{"formula": "tetragonal SnO₂(101) with a delafossite PtCoO₂(0001) overlayer", "xc": "r²SCAN+rVV10", "remark": "this method failed a lab check: work of separation", "work of separation [J/m²]": 3.97}
{"formula": "Pbam Pb3O4(100) on F-43m GaAs(110)", "xc": "r²SCAN+rVV10", "work of separation [J/m²]": 1.10, "shortest distance across [Å]": 1.74, "interface dipole [eV]": 0.64}
{"formula": "tetragonal CdZnTe₂(100) [zincblende (110)] with a rhombohedral KLaO₂(10-14) overlayer", "xc": "r²SCAN+rVV10", "work of separation [J/m²]": 0.44, "shortest distance across [Å]": 2.14, "interface dipole [eV]": -1.50}
{"formula": "double-layer CuTeBr", "xc": "r²SCAN+rVV10", "work of separation [J/m²]": 0.33, "shear stiffness [GPa/nm]": 20.8, "gap between the layers' outermost nuclei [Å]": 2.595}
{"formula": "C-type Lu₂O₃(110) with an orthorhombic BaPdS₂(010) overlayer", "xc": "r²SCAN+rVV10", "work of separation [J/m²]": 0.84, "shortest distance across [Å]": 2.46, "interface dipole [eV]": -0.28}
{"formula": "cubic BAs(110) with a tetragonal MnIr(112) overlayer", "xc": "r²SCAN+rVV10", "remark": "this method failed a lab check: work of separation", "work of separation [J/m²]": 3.11}
{"formula": "rhombohedral Ca₂PI(10-11) with an orthorhombic TcP₃(100) overlayer", "xc": "r²SCAN+rVV10", "work of separation [J/m²]": 0.63, "shortest distance across [Å]": 2.18, "interface dipole [eV]": 1.41}
{"formula": "hexagonal ZnS(0001)A [4H polytype] with a tetragonal MoSi₂(110) overlayer", "xc": "r²SCAN+rVV10", "remark": "this method failed a lab check: work of separation", "work of separation [J/m²]": 1.28}
{"formula": "tetragonal Si₃Ge(112) [diamond structure (110)] with a monoclinic Zn₂V₂O₇(021) overlayer", "xc": "r²SCAN+rVV10", "work of separation [J/m²]": 1.74, "shortest distance across [Å]": 1.69, "interface dipole [eV]": 0.38}
{"formula": "P4/nmm AgLaOS(001) on F-43m InAs(100)", "xc": "r²SCAN+rVV10", "work of separation [J/m²]": 1.22, "shortest distance across [Å]": 2.47, "interface dipole [eV]": 0.44}
{"formula": "cubic RbCl(100) with a hexagonal TaB₂(10-11) overlayer", "xc": "r²SCAN+rVV10", "remark": "this method failed a lab check: work of separation", "work of separation [J/m²]": 0.35}
{"formula": "trigonal HfS₂(0001) with a tetragonal WSi₂(001) overlayer", "xc": "r²SCAN+rVV10", "remark": "this method failed a lab check: work of separation", "work of separation [J/m²]": 0.77}
{"formula": "Ag(001) on Ti-ended Ti5Si3(10−11) (Mn5Si3 structure)", "xc": "r²SCAN+rVV10", "work of separation [J/m²]": 2.55, "work of adhesion (at most twice the metal's surface energy) [J/m²]": 2.55, "contact angle [degrees]": 14, "spacing [Å]": 1.66}
{"formula": "cubic CrN(100) with a tetragonal Sn(110) overlayer", "xc": "r²SCAN+rVV10", "remark": "this method failed a lab check: work of separation", "work of separation [J/m²]": 0.93}
{"formula": "R-3m NaTmS2(10-14) on P4/nmm AgLaOS(001)", "xc": "r²SCAN+rVV10", "work of separation [J/m²]": 1.20, "shortest distance across [Å]": 2.48, "interface dipole [eV]": -0.16}
{"formula": "monoclinic Mg₃P₂O₈(011) with an orthorhombic MgGeN₂(010) overlayer", "xc": "r²SCAN+rVV10", "work of separation [J/m²]": 0.84, "shortest distance across [Å]": 1.94, "interface dipole [eV]": -0.63}
{"formula": "tetragonal AgAuF₄(100) with a hexagonal GaN(11-20) overlayer", "xc": "r²SCAN+rVV10", "work of separation [J/m²]": 2.24, "shortest distance across [Å]": 1.82, "interface dipole [eV]": -1.62}
{"formula": "monoclinic As₂Te₃(001) with a trigonal La₂O₂Se(0001) overlayer", "xc": "r²SCAN+rVV10", "work of separation [J/m²]": 0.43, "shortest distance across [Å]": 2.76, "interface dipole [eV]": -0.36}
{"formula": "β-Mo₂N(001) with a hexagonal Co(0001) overlayer", "xc": "r²SCAN+rVV10", "work of separation [J/m²]": 3.60, "shortest distance across [Å]": 2.18, "contact potential [eV]": 1.23}
{"formula": "double-layer ZrSe₂", "xc": "r²SCAN+rVV10", "remark": "this method failed a lab check: work of separation", "work of separation [J/m²]": 0.289}
{"formula": "rhombohedral GeSb₂Te₄(0001) with a tetragonal Zr₃GeO₈(001) overlayer", "xc": "r²SCAN+rVV10", "work of separation [J/m²]": 0.34, "shortest distance across [Å]": 3.22}
{"formula": "CuZn(110) deposited on B-ended aluminium diboride-type ZrB₂(0001)", "xc": "r²SCAN+rVV10", "work of separation [J/m²]": 3.77, "work of adhesion (at most twice the metal's surface energy) [J/m²]": 3.23, "contact angle [degrees]": 0, "spacing [Å]": 1.84}
{"formula": "Pb(001) deposited on B-type pentoxide-type Nb₂O₅(111)", "xc": "r²SCAN+rVV10", "remark": "this method failed a lab check: a work of adhesion's change between two substrates", "work of separation [J/m²]": 0.42, "work of adhesion (at most twice the metal's surface energy) [J/m²]": 0.42, "contact angle [degrees]": 95}
{"formula": "tetragonal AgInS₂(110) with a hexagonal WN(10-12) overlayer", "xc": "r²SCAN+rVV10", "remark": "this method failed a lab check: work of separation", "work of separation [J/m²]": 2.15}